DFT results

Cs2CuBiCl6 [I4/mmm], on the lattice of Cs2CuAuCl6
functional: MACE-MPA-0 (machine-learned potential)
elastic constant C11: 53.19 GPa
elastic constant C12: 27.44 GPa
elastic constant C13: 14.61 GPa
elastic constant C33: 20.10 GPa
elastic constant C44: 9.30 GPa

Zn3PbTe4 [Pm-3m]
functional: optB88-vdW
density of states within about 0.2 eV of the Fermi level: 0.280 states/eV per atom

NbPt6Sn [P4/mmm]
functional: MACE-MPA-0 (machine-learned potential)
elastic constant C44: 52.58 GPa
Poisson's ratio (Hill average): 0.369
longitudinal speed of sound in a polycrystal: 4.084 km/s
transverse speed of sound in a polycrystal: 1.858 km/s
elastic Debye temperature: 245.5 K

La3YLu2O9 [P3m1]
functional: TASK
theoretical smallest direct gap: 5.135 eV

CuS [P63mc]
functional: rSCAN
density of states within about 0.2 eV of the Fermi level: 0.766 states/eV per atom
mean Fermi velocity: 4.358 10⁵ m/s

Sr5CaO6 [C2/m], -3% biaxial strain in the (010) plane
functional: HSE06
volume: 16 Å³ per atom

MgScTi4Co6 [I4/mmm], at 10 GPa
functional: PBEsol
density of states within about 0.4 eV of the Fermi level: 0.860 states/eV per atom
largest spin moment on one atom: 0.000 μB

Sr4BiSbBr2 [P21/m]
functional: LAK
remark: doubtful: it includes the strain energy of another functional's geometry
energy of formation: -1.6 eV per atom